formula; system; method; remark; result
Pd in place of one Si atom in the top plane of the Si-terminated MnP-type RhSi(011) surface; axes b < a < c; BEEF-vdW on rescaled rev-vdW-DF2 geometries; the same calculation in rev-vdW-DF2 missed its lab check on pure metals; "formation energy of substitutional Pd on the Si site (referenced to the elemental solids) 1.53 eV; impurity segregation energy, E(this site) − E(same site type 4.2 Å deep) -1.38 eV"
one niobium atom incorporated on the cobalt sublattice of CoSi at 4.3 Å below the Co/Si-terminated (100) face; -; rev-vdW-DF2; "this method missed its lab check on pure metals; the clean slab may be magnetic"; Nb-for-Co substitutional energy E_subst (reference states: pure solid Nb, pure ferromagnetic solid Co) 2.48 eV
Au_W substitutional defect in amorphous Ru46W28N26; mean over sites; RPBE on r2SCAN geometries; "not checked against measurements; a learned potential made the glass; only 2 sites gave a value"; E_sub with μ_Au and μ_W set to the bulk elements 1.94 eV
Zn substituting for one Ti atom at a depth of 3.1 Å in Si/Ti-terminated TiSi(210); axes b < c < a; BEEF-vdW on rescaled rev-vdW-DF2 geometries; the same calculation in rev-vdW-DF2 missed its lab check on pure metals; "formation energy of substitutional Zn on the Ti site (referenced to the elemental solids) 2.90 eV; impurity segregation energy, E(this site) − E(same site type 5.1 Å deep) -0.26 eV"
one Mg atom filling a single Sc vacancy in the top atomic layer of the Sc-terminated (010) facet of ScSi; axes c < a < b; BEEF-vdW on rescaled rev-vdW-DF2 geometries; the same calculation in rev-vdW-DF2 missed its lab check on pure metals; formation energy of substitutional Mg on the Sc site (referenced to the elemental solids) 1.24 eV
As in place of one Zr atom 4.3 Å below the Si-terminated ZrSi2(021) surface; axes c < a < b; RPBE on rescaled rev-vdW-DF2 geometries; the same calculation in rev-vdW-DF2 missed its lab check on pure metals; substitution energy E_sub with AsH3 gas minus 3/2 H2 as the As reservoir and solid Zr as the Zr reservoir 4.02 eV
Pd substituted for one N atom 4.3 Å below the TiN(100) surface; -; RPBE on rescaled rev-vdW-DF2 geometries; the same calculation in rev-vdW-DF2 missed its lab check on pure metals; substitutional energy of Pd in place of N (Pd from bulk Pd, N to NH3 gas − 3/2 H2) 5.45 eV
Ge on W's site in amorphous W64B20N16; mean over sites; DFT (r2SCAN); "not checked against measurements; a learned potential made the glass"; E_sub with μ_Ge and μ_W set to the bulk elements 1.36 eV
Pd_Al in Al3Ti(110) (Al termination, depth 1.1 Å); -; r2SCAN+rVV10 on rescaled rev-vdW-DF2 geometries; the same calculation in rev-vdW-DF2 missed its lab check on pure metals; "formation energy of substitutional Pd on the Al site (referenced to the elemental solids) -0.04 eV; impurity segregation energy, E(this site) − E(same site type 4.0 Å deep) -0.68 eV"
Nb_W substitutional defect in amorphous Ta40W35Si25; mean over sites; PBEsol on r2SCAN geometries; "not checked against measurements; a learned potential made the glass; only 2 sites gave a value"; E_sub with μ_Nb and μ_W set to the bulk elements -0.32 eV
Cu substituted for one N atom 4.8 Å below the N-terminated ε-TaN(10-11) surface; -; r2SCAN+rVV10 on rescaled rev-vdW-DF2 geometries; the same calculation in rev-vdW-DF2 missed its lab check on pure metals; substitutional energy of Cu in place of N (Cu from bulk Cu, N to NH3 gas − 3/2 H2) 6.99 eV
Pd_Cu in Cu(111) (site depth 4.1 Å); -; RPBE on rescaled rev-vdW-DF2 geometries; the same calculation in rev-vdW-DF2 missed its lab check on pure metals; formation energy of substitutional Pd on the Cu site (referenced to the elemental solids) -0.45 eV
Br substituting for one Ru atom at a depth of 4.2 Å in Al/Ru-terminated RuAl(110); -; BEEF-vdW on rescaled rev-vdW-DF2 geometries; the same calculation in rev-vdW-DF2 missed its lab check on pure metals; substitutional formation energy E_f (μ_Br from gaseous HBr minus 1/2 H2, μ_Ru from bulk solid Ru) 3.79 eV
one iridium atom incorporated substitutionally on the titanium sublattice 1.0 Å beneath the C49-TiSi2(021) surface terminated by silicon; axes a < c < b; BEEF-vdW on rescaled rev-vdW-DF2 geometries; "the same calculation in rev-vdW-DF2 missed its lab check on pure metals; the real surface would probably be partly covered by its own adatoms"; "formation energy of substitutional Ir on the Ti site (referenced to the elemental solids) 0.43 eV; impurity segregation energy, E(this site) − E(same site type 4.5 Å deep) -1.70 eV"
In in place of one Ru atom 2.3 Å below the Ru(10-11) surface; -; RPBE on rescaled rev-vdW-DF2 geometries; the same calculation in rev-vdW-DF2 missed its lab check on pure metals; "substitution energy E_sub with InH3 gas minus 3/2 H2 as the In reservoir and solid Ru as the Ru reservoir -0.31 eV; impurity segregation energy, E(this site) − E(same site type 4.4 Å deep) 0.29 eV"
Zr on Ru's site in amorphous Ru50Zr50; mean over sites; RPBE on r2SCAN geometries; "not checked against measurements; a learned potential made the glass"; E_sub with μ_Zr and μ_Ru set to the bulk elements 0.80 eV
Si_Zr substitutional defect in amorphous Ni50Zr50; mean over sites; RPBE on r2SCAN geometries; "not checked against measurements; a learned potential made the glass; only 2 sites gave a value"; E_sub with μ_Si and μ_Zr set to the bulk elements -0.69 eV
single Pd-for-Co substitution in the top atomic plane of a ferromagnetic Co(0001) slab; -; r2SCAN+rVV10 on rescaled rev-vdW-DF2 geometries; the same calculation in rev-vdW-DF2 missed its lab check on pure metals; "Pd-for-Co substitutional energy E_subst (reference states: pure solid Pd, pure ferromagnetic solid Co) -0.30 eV; impurity segregation energy, E(this site) − E(same site type 4.0 Å deep) -0.66 eV"
Sb_Zr substitutional defect in amorphous Ni50Zr50; mean over sites; RPBE on r2SCAN geometries; "not checked against measurements; a learned potential made the glass; only 2 sites gave a value"; E_sub with μ_Sb and μ_Zr set to the bulk elements -0.51 eV
Zn_W substitutional defect in amorphous W39Si23N38; mean over sites; RPBE on r2SCAN geometries; "not checked against measurements; a learned potential made the glass"; E_sub with μ_Zn and μ_W set to the bulk elements 0.42 eV
Zr_Pt in PtSi(011) (Si-terminated, site depth 4.0 Å); axes b < a < c; RPBE on rescaled rev-vdW-DF2 geometries; the same calculation in rev-vdW-DF2 missed its lab check on pure metals; formation energy of substitutional Zr on the Pt site (referenced to the elemental solids) 0.64 eV
Cu in place of one Ti atom in the top plane of the Ti(0001) surface; -; rev-vdW-DF2; "this method missed its lab check on pure metals; magnetic, but relaxed without spin"; "formation energy of substitutional Cu on the Ti site (referenced to the elemental solids) -0.41 eV; impurity segregation energy, E(this site) − E(same site type 4.5 Å deep) -0.42 eV"
Zr_W substitutional defect in amorphous W4N; mean over sites; DFT (r2SCAN); "not checked against measurements; a learned potential made the glass"; E_sub with μ_Zr and μ_W set to the bulk elements -0.19 eV
Li_W substitutional defect in amorphous WSi2; mean over sites; RPBE on r2SCAN geometries; "not checked against measurements; a learned potential made the glass"; E_sub with μ_Li and μ_W set to the bulk elements 0.65 eV
H substituting for one Si atom at a depth of 1.9 Å in Co/Si-terminated CoSi2(110); -; rev-vdW-DF2; this method missed its lab check on pure metals; "energy to substitute H for Si, with H from ½ H2(g) and Si returned to Si(s) 1.71 eV; impurity segregation energy, E(this site) − E(same site type 3.8 Å deep) -0.32 eV"
Y_Ti substitutional defect in amorphous TiSi; mean over sites; DFT (r2SCAN); "not checked against measurements; a learned potential made the glass"; E_sub with μ_Y and μ_Ti set to the bulk elements 0.64 eV
Sb_Ta substitutional defect in amorphous Ta50Si20N30; mean over sites; DFT (r2SCAN); "not checked against measurements; a learned potential made the glass"; E_sub with μ_Sb and μ_Ta set to the bulk elements 3.14 eV
Li_Ti substitutional defect in amorphous TiSi; mean over sites; RPBE on r2SCAN geometries; "not checked against measurements; a learned potential made the glass"; E_sub with μ_Li and μ_Ti set to the bulk elements 1.00 eV
Si/Ti-terminated Ti5Si3(0001) with one outermost Si atom replaced by Ir; -; rev-vdW-DF2; this method missed its lab check on pure metals; formation energy of substitutional Ir on the Si site (referenced to the elemental solids) 0.52 eV
Nb in place of one W atom 3.1 Å below the Si-terminated tetragonal WSi2(112) surface; -; RPBE on rescaled rev-vdW-DF2 geometries; the same calculation in rev-vdW-DF2 missed its lab check on pure metals; "formation energy of substitutional Nb on the W site (referenced to the elemental solids) -0.35 eV; impurity segregation energy, E(this site) − E(same site type 5.1 Å deep) -0.03 eV"
K_W substitutional defect in amorphous Ta40W35Si25; mean over sites; PBEsol on r2SCAN geometries; "not checked against measurements; a learned potential made the glass; only 2 sites gave a value"; E_sub with μ_K and μ_W set to the bulk elements 5.49 eV
Sn substituting for one Si atom at a depth of 3.3 Å in Ni/Si-terminated NiSi(010); axes b < a < c; r2SCAN+rVV10 on rescaled rev-vdW-DF2 geometries; the same calculation in rev-vdW-DF2 missed its lab check on pure metals; "substitution energy E_sub (Sn from solid α-Sn, Si to solid Si) 1.29 eV; impurity segregation energy, E(this site) − E(same site type 5.0 Å deep) -0.12 eV"